monoclinic Cd3HgSe4 (space group #6), (100) biaxial strain, ε = -1.2%
functional: GGA-PBEsol
remark: doubtful: the gap is so narrow that the bands may be crossed or inverted
calculated band gap: 0.12 eV

TaAg (space group Cmme)
functional: OFR2
volume: 17.2 Å³ per atom

monoclinic Ba3SrMg2Si4O14 (space group #8), uniaxial strain ε = +2% along [010]
functional: GGA-PBEsol
energy relative to the unstrained cell: 2.159 meV/atom
uniaxial stress, positive in tension: 2.459 GPa

triclinic C5H4N2O3Se2 (space group #2)
functional: r²SCAN0
calculated smallest direct gap: 4.218 eV

Ta2CrZn (space group P4/mmm)
functional: GGA-PBEsol
elastic Debye temperature: 307.7 K

MgVF6 (space group C2/m), +1% biaxial strain in the (100) plane
functional: r²SCAN
largest spin moment on one atom: 0.837 μB
energy relative to the unstrained cell: 0.775 meV/atom
mean in-plane stress, positive in tension: 0.896 GPa

BaAgAsO4 (space group P-42c)
functional: GGA-PBEsol
calculated band gap: 1.88 eV

hexagonal LaPt (space group #194)
functional: PET-OMat-S (machine-learned potential)
volume: 27.0 Å³ per atom

tetragonal Ti2Nb3Co5 (space group #123)
functional: GGA-PBEsol
lowest optical phonon at the zone centre (negative if imaginary): 60.72 cm⁻¹

hexagonal CsRbNiC2 (space group #187)
functional: r²SCAN+rVV10
volume: 24.9 Å³ per atom

CdMgZn3O5 (space group P1), +2.4% uniaxial strain along [010], other dimensions held
functional: HSE
mean distance to the nearest neighbour: 2.014 Å
shortest distance from O to its first shell of neighbours: 1.979 Å
longest distance from O to its first shell of neighbours: 2.211 Å

tetragonal YHg2Al2 (space group #139)
functional: HSE
bulk modulus: 85 GPa

orthorhombic Cd5HgSTe5 (space group #25)
functional: GGA-PBEsol
hole mass (harmonic mean over directions): 0.092 m_e
median energy of the optical transitions: 3.821 eV

RbIr3O6 (space group C2/m)
functional: PET-OMat-S (machine-learned potential)
shear modulus (Hill average): 29.65 GPa
Young's modulus (Hill average): 75.36 GPa
Poisson's ratio (Hill average): 0.271
longitudinal speed of sound in a polycrystal: 3.584 km/s
transverse speed of sound in a polycrystal: 2.010 km/s
elastic Debye temperature: 258.2 K

rhombohedral HfZrVTe6 (space group #146)
functional: optB88-vdW
density of states within about 0.2 eV of the Fermi level: 0.549 states/eV per atom
spin polarisation near the Fermi level: 65.90 %
largest spin moment on one atom: 1.671 μB

orthorhombic Co5PdAl6 (space group #65)
functional: PET-OMat-S (machine-learned potential)
volume: 12.1 Å³ per atom

tetragonal Pt2CuZn (space group #139)
functional: PET-OMAD-S (machine-learned potential)
shear modulus (Hill average): 62.67 GPa
Young's modulus (Hill average): 169.8 GPa
elastic constant C11: 271.9 GPa
elastic constant C12: 152.2 GPa
elastic constant C13: 174.3 GPa
elastic constant C33: 216.9 GPa

cubic cadmium monoxide (space group #225), uniaxial strain ε = +1.5% along [001]
functional: GGA-PBEsol
energy relative to the unstrained cell: 1.086 meV/atom
uniaxial stress, positive in tension: 1.996 GPa

hexagonal Mg2ZnBN3 (space group #194)
functional: PET-OMat-S (machine-learned potential)
remark: without LO-TO splitting
highest zone-center phonon frequency: 1830 cm⁻¹

cubic perovskite sodium metaniobate, at 4 GPa
functional: WC
remark: doubtful
hole mass (harmonic mean over directions): 1.575 m_e

trigonal GeBi2Sb2S7 (space group #156)
functional: PBE0@PBE
calculated band gap: 1.56 eV

monoclinic silicon(IV) fluoride (space group #15), (001) biaxial strain, ε = -1%
functional: DD-r²SCANH
calculated smallest direct gap: 15.47 eV

CdSnCl6 (space group R-3)
functional: GGA-PBEsol
shear modulus (Hill average): 14.84 GPa
Young's modulus (Hill average): 37.52 GPa
elastic constant C11: 40.99 GPa
elastic constant C12: 12.46 GPa
elastic constant C13: 20.65 GPa

hexagonal V2CS (space group #194)
functional: HSE12s
lowest optical phonon at the zone centre (negative if imaginary): 123.2 cm⁻¹